SnGe$_3$ (P-3m1) (under biaxial strain of +3% in the (0001) plane) was studied in PBE, where its lowest optical-branch frequency at the BZ center (negative for an imaginary mode) equals 37.24 cm⁻¹.